Crystal & Space group & Case & Theory & Remark & Result & experiment \\
\hline
AlMe2Cl adsorbed on bare Ge(100), with buckled dimers (p(2×2)) & - & coverage 0.78 per nm², intact & r2SCAN+rVV10 & this method missed its lab check; counts from the monomer, though the vapour can be largely dimers; at best metastable, as a reacted form is lower in r2SCAN+rVV10 & binding energy to the surface (negative if bound) -1.53 eV & - \\
Cu (111), bare & - & reaction PhCOOH → C7H5O2* + H* (by C-H scission; PhCOOH = benzoic acid), in-plane cell area 0.88 nm² & r2SCAN+rVV10 & not checked against measurements & reaction energy to the adsorbed products, relative to the separated reactants -0.17 eV & - \\
β-Si3N4 & P63/m & C on Si's site next to a vacancy of N, in its lowest form at each charge & hybrid DFT (HSE06) & not checked against measurements & defect level E(+3/+1) − E$_v$, hydrostatic strain with ΔV/V₀ = -1.5% 0.676 eV; defect level E(+3/+1) − E$_v$, hydrostatic strain with ΔV/V₀ = +1.5% 0.882 eV; CTL (+3/+1) referenced to the valence band edge, -2% in-plane biaxial strain on (001) 0.463 eV; CTL (+3/+1) referenced to the valence band edge, +2% in-plane biaxial strain on (001) 1.125 eV; defect level E(+3/+1) − E$_v$ in the most stable orientation, uniaxially stressed along [100] to -1% strain 0.703 eV; defect level E(+3/+1) − E$_v$ in the most stable orientation, uniaxially stressed along [100] to +1% strain 0.808 eV & - \\
a (001) superlattice of rutile TiO2 and HfO2 & - & 1 and 1 cation planes in turn, stress-free, space group Cmm2 & DD-PBE0 on r2SCAN+rVV10 geometries & not checked against measurements & computed E$_g$ 4.25 eV & - \\
LaIrIn$_2$ & Cmcm & r2SCAN-optimized geometry with lattice parameters a < c < b & LAK & - & areal ballistic conductance for transport normal to the (001) plane 0.425 ×10¹⁵ S/m²; areal ballistic conductance for transport normal to the (100) plane 0.386 ×10¹⁵ S/m²; areal ballistic conductance for transport normal to the (010) plane 0.364 ×10¹⁵ S/m²; areal ballistic conductance for transport normal to the (110) plane 0.392 ×10¹⁵ S/m²; areal ballistic conductance for transport normal to the (101) plane 0.407 ×10¹⁵ S/m²; areal ballistic conductance for transport normal to the (011) plane 0.427 ×10¹⁵ S/m² & - \\
amorphous oxide with a metal composition of In:Ga:Zn = 2:2:1 & - & O atom (bonded to 3 In and 1 Ga; 3.79 Å from the defect) at interstitial H (charge -1; as H on metal; nearest metals In at 1.8 Å, In at 1.9 Å, Ga at 2.7 Å, Ga at 3.2 Å and In at 3.4 Å) & DFT (r2SCAN) & not checked against measurements; a learned potential made the glass; usually not the lowest form at this charge; without the cell's charged background, about 0.2 eV higher per unit of positive charge; with the core hole its sign may differ & initial-state oxygen 1s core-electron binding energy minus its mean value in the film without defects -0.25 eV; initial-state O 1s core-level binding energy shift relative to the same atom in the defect-free structure -0.09 eV & - \\
Ru(tmm)(CO)$_2$ + SiH$_4$ → RuH(SiH$_3$)(tmm)(CO)$_2$ (oxidative addition, gas phase) & - & tmm: trimethylenemethane & PBE0-D3(BJ)//ωB97X-D3(BJ) & the same calculation in ωB97M-V missed its lab check on transition metals' reaction enthalpies; a species has a lower, rearranged form; the bond is only partly broken in the product & molar reaction enthalpy Δ$_r$H at T = 298 K -106.5 kJ/mol & - \\
La-doped wurtzite GaN with La on 8.33% of cation sites & - & (0001) film with ε$_{xx}$ = ε$_{yy}$ = -3% in the film plane, one Ga$_{44}$La$_4$N$_{48}$ SQS supercell, all dipoles reversed together via the layered hexagonal structure & r2SCAN+rVV10 & not checked against measurements & energy barrier to polarisation reversal, ΔE$_b$ 560.3 meV per formula unit; energy of the switched state relative to the initial state, with the dopant sites unchanged 0.5 meV per formula unit; P$_s$ along c (ΔP/2) 139.8 μC cm⁻² & - \\
an O vacancy near the interface of orthorhombic Hf0.5Zr0.5O2(100) on amorphous SiO2 & - & 0.3 Å into the orthorhombic Hf0.5Zr0.5O2 from interface 1, total charge 0, reaction: the O vacancy + H2 → 2 H on its cations & DFT (r2SCAN) & one path at one site in one model; the bonds that change differ from those named; not checked against measurements & energy of the transition state with respect to the neutral site plus free H$_2$ 1.38 eV; formation energy of the final state from the neutral site and gas-phase H$_2$ -0.34 eV & - \\
pristine α-Al$_2$O$_3$(1$\bar{1}$02) & - & etch step HCl(g) → Cl (on 1 Al) + H (on 1 O) (HCl splitting its H-Cl bond, starting over Al and O), 1.22 nm² slab cell & r2SCAN+rVV10 & - & zero-point energy contribution to the adsorption energy prior to reaction 0.05 eV; ΔE$_{ZPE}$ for the reaction, from isolated reactants to product 0.16 eV & - \\
(101)-oriented α-cristobalite SiO$_2$ with a single-silanol surface concentration of 4.9 × 10¹⁴ cm⁻² & - & C atom (in C10H23MoN3; bonded to N and 3 C; one of 2 alike) of the adsorbed product of the step O-Mo(NtBu)2(NMe2)* + O → O-Mo(NtBu)2(NMeCH2)* + OH (earlier: Mo(NtBu)2(NMe2)2 binds at O-H and loses NMe2 as HNMe2), surface concentration Γ = 0.61 nm⁻² & PBEsol ΔSCF on r2SCAN+rVV10 geometries & not checked against measurements; the product may have lower forms & core-level C 1s binding-energy shift (relative to C bonded to N and 3 C in gaseous Mo(NtBu)2(NMe2)2) 0.17 eV & - \\
the gas-phase dissociation Al(iBu)⁺ → Al⁺ + iBu & - & - & ωB97M-V//ωB97X-D3(BJ) & not checked against measurements & energy of dissociation at 0 K 1.38 eV & - \\
AlCpI2 adsorbed on Al-terminated Al3Ti(110) & - & - & rev-vdW-DF2 & this method missed its lab check; some starts fell apart, so it may be short-lived & ΔE$_{ads}$ (negative for stable adsorption) -2.42 eV; formation energy taking Al(s), CH$_4$(g), HI(g) and H$_2$(g) as the reference states 1.46 eV & - \\
porous low-k organosilicate glass (SiCOH) with two methyl groups per three Si atoms (simulated as Si$_{27}$C$_{18}$O$_{45}$H$_{54}$) & - & one triplet O2 molecule, guest in the most stable position of one cell, its centre 2.89 Å from the nearest atom of the empty glass, nearest guest–host pair O–H at 2.77 Å & rev-vdW-DF2 on r2SCAN+rVV10 geometries & not checked against measurements; the glass is a bond-switching model; the search can miss sites where the gas takes an electron or reacts & solution energy (relative to the free gas, negative if bound) -0.20 eV & - \\
CH$_2$C(C)CCHCHC(C)CCHO(ads) → CCHCHC(C)CCHO(ads) + CH$_2$CC(ads) on Ru(0001) & - & - & r2SCAN+rVV10//rev-vdW-DF2 & the same calculation in rev-vdW-DF2 missed its lab check & forward barrier E$_a$,fwd, referenced to the adsorbed reactant 0.87 eV & - \\
TiBr2 adsorbed on N/Ti-terminated TiN(100) & - & - & rev-vdW-DF2 & - & total net Bader charge summed over the adsorbate atoms -0.12 e; ΔΦ$_{ads}$ at an area of 1.07 nm² per adsorbate 0.75 eV; maximum harmonic vibrational wavenumber of the adsorbate 345 cm⁻¹ & - \\
gaseous Ni(C2H4)(CO)2 & - & name: dicarbonyl(ethylene)nickel & B2GP-PLYP-D3(BJ)//ωB97X-D3(BJ) & not checked against measurements; the double hybrid and the other functionals disagree & ionisation energy (vertical) 9.49 eV; adiabatic ionization energy 9.17 eV & - \\
monoclinic HfO$_2$ & - & complex formed by an O vacancy defect and C on the O site (VO–CO), charge -1, spin 1/2, on the O site with 4 Hf at a mean 2.20 Å and the O site with 3 Hf at a mean 2.08 Å, about C1 symmetry, nucleus: Hf with 5 O at 2.06 to 2.30 Å and 1 C at 2.09 Å, 3.43 Å from the atom with the most spin & r2SCAN on HSE06 geometries & - & spin-up minus spin-down electron count in the atom's Voronoi cell 0.146 electrons & - \\
Ge(NH$_2$)$_3$ + H channel of gas-phase GeH(NH$_2$)$_3$ dissociation & - & - & PBE0-D3(BJ)//ωB97X-D3(BJ) & not checked against measurements & bond dissociation energy at 0 K 3.27 eV & - \\
gas-phase dissociative electron attachment e⁻ + AlH2(OtBu) → AlH(OtBu) + H⁻ & - & - & CCSD(T)//ωB97X-D3(BJ) & not checked against measurements & thermochemical threshold E$_{th}$(0 K) 2.87 eV & - \\
gaseous PdCpF & - & name: (cyclopentadienyl)fluoropalladium & B2GP-PLYP-D3(BJ)//ωB97X-D3(BJ) & not checked against measurements; a ground state's spin is unsure & adiabatic ionization energy 7.69 eV; vertical first electron affinity 1.68 eV; adiabatic electron affinity 2.09 eV & - \\
CoSi & P213 & (110) surface, outer planes as cut: Co/Co/CoSi/Si at depths of 0.0/0.2/0.9/1.5 Å & RPBE//rev-vdW-DF2 & not checked against measurements & WF 4.28 eV & CoSi (P213): work function = 4.87 eV (polycrystal) \\
Ti(CH$_3$)$_2$* dissociation to Ti(CH$_2$)(CH$_3$)* + H* over Si-terminated TiSi(210) (lattice constants b < c < a) & - & - & harmonic transition-state theory on optB88-vdW//rev-vdW-DF2 & the same calculation in rev-vdW-DF2 missed its lab check on barriers & log10(k$_f$/s⁻¹) at 200 °C 3.1; log10(k$_f$/s⁻¹) at 300 °C 4.8; log10(k$_f$/s⁻¹) at 400 °C 6.1; log10 of the reverse rate coefficient in s⁻¹ per surface site at 300 °C, for unit coverages of the reacting species 8.2 & - \\
tetragonal polymorph of ZrO$_2$ (P42/nmc) with cerium replacing 6.25% of the host cations & - & epitaxially strained to the (111) plane of the polar phase at 0% biaxial strain, in its own lowest-energy orientation, single Zr$_{30}$Ce$_2$O$_{64}$ SQS & r2SCAN+rVV10 & - & cell volume normalized per cation site 34.07 Å³; in-plane film stress, averaged over the two in-plane directions (tensile > 0) 0.5 GPa & - \\